{"formula": "As1 Cd1 K1 O4", "sg": "R-3, rhombohedral", "xc": "DFT (r2SCAN)", "stiffness coefficient c15 [GPa]": 0.2}
{"formula": "C₁₂H₁₀Cl₂N₂", "sg": "P-1, triclinic", "xc": "r2SCAN+rVV10", "stiffness coefficient c44 [GPa]": 3.6, "stiffness coefficient c55 [GPa]": 10.1, "stiffness coefficient c66 [GPa]": 5.3, "stiffness coefficient c14 [GPa]": 0.7, "stiffness coefficient c15 [GPa]": 2.0, "stiffness coefficient c16 [GPa]": -4.0}
{"formula": "ZrMo", "sg": "Imma", "xc": "DFT (r2SCAN)", "stiffness coefficient c44 [GPa]": 74.0, "stiffness coefficient c55 [GPa]": 66.7, "stiffness coefficient c66 [GPa]": 15.2}
{"formula": "Sc₂IrAgGa₄ intermetallic", "sg": "Amm2, orthorhombic", "xc": "DFT (r2SCAN)", "stiffness coefficient c44 [GPa]": 40.6, "stiffness coefficient c55 [GPa]": 65.4, "stiffness coefficient c66 [GPa]": 84.4}
{"formula": "Ba6 S1 Se5", "sg": "C2/m, monoclinic", "xc": "r2SCAN+rVV10", "stiffness coefficient c11 [GPa]": 71.8, "stiffness coefficient c12 [GPa]": 22.3, "stiffness coefficient c13 [GPa]": 30.6, "stiffness coefficient c22 [GPa]": 71.8, "stiffness coefficient c23 [GPa]": 30.6, "stiffness coefficient c33 [GPa]": 63.4}
{"formula": "Magnéli phase Ti₆O₁₁", "xc": "r2SCAN+U", "stiffness coefficient c44 [GPa]": 83.9, "stiffness coefficient c55 [GPa]": 106, "stiffness coefficient c66 [GPa]": 98.8, "stiffness coefficient c14 [GPa]": -11.5, "stiffness coefficient c15 [GPa]": -12.6, "stiffness coefficient c16 [GPa]": -29.9}
{"formula": "zirconium rhodium germanide (Zr₂RhGe₂)", "sg": "C2/m, monoclinic", "xc": "DFT (r2SCAN)", "stiffness coefficient c44 [GPa]": 90.9, "stiffness coefficient c55 [GPa]": 79.5, "stiffness coefficient c66 [GPa]": 83.8, "stiffness coefficient c15 [GPa]": 5.0, "stiffness coefficient c25 [GPa]": 9.3, "stiffness coefficient c35 [GPa]": 4.6}
{"formula": "scandium aluminum vanadium oxide (ScAlV₂O₆)", "sg": "P1, triclinic", "xc": "r2SCAN+U", "stiffness coefficient c44 [GPa]": 83.1, "stiffness coefficient c55 [GPa]": 96.4, "stiffness coefficient c66 [GPa]": 107, "stiffness coefficient c14 [GPa]": 2.1, "stiffness coefficient c15 [GPa]": 4.3, "stiffness coefficient c16 [GPa]": -2.0}